First-principles data

formula & space group & system & functional & remark & result \\
\hline
AlGaIn2Sb4 & Pm & neutral vacant Al site (VAl) (site 1 of 2), supercell size: 32 atoms, reference: pure elements & r2SCAN meta-GGA & doubtful & ΔEf 2.58 eV \\
LiNi2Si & Fm-3m & Ga substituting for Si, 1 in 8 & HSE06 hybrid DFT & - & substitution energy 0.58 eV \\